Computed values

With r2SCAN+rVV10, we obtain for the reaction MoO2Cl2 → MoO2Cl* + Cl* at a full inhibitor layer of ethanethiol (bound by EtSH → C2H5S* + ½ H2; 5.9 per nm²), less one molecule per cell, on bare Mo(110) (1.54 nm² cell) (remark: not checked against measurements) a reaction energy (from the separated reactants to the adsorbed products) of -3.74 eV.

With r2SCAN+rVV10//rev-vdW-DF2, we obtain for the reaction Ru(Me-amd)(CO)2* → Ru(CO)2* + Me-amd* on Ru(10-15) (Me-amd: N,N'-dimethylacetamidinate) (remark: this method puts whole depositions too far uphill) a reaction energy (each species adsorbed separately) of -0.23 eV.

Calculations on the reaction O-Sn(NMe2)3* + O → O-Sn(NMe2)2(NMeCH2)* + OH (hydrogen abstraction by a radical; following O-H* + Sn(NMe2)4 → O-Sn(NMe2)3* + HNMe2; the grafted Sn is bonded to one O of the surface) on α-cristobalite SiO2(101) with 4.9 Q3 silanols (single Si-OH) per nm² (surface cell area 1.63 nm²) with RPBE//r2SCAN+rVV10 (remark: not checked against measurements) yield a reaction energy (from the separated reactants to the separated products, at the best site found) of -0.75 eV.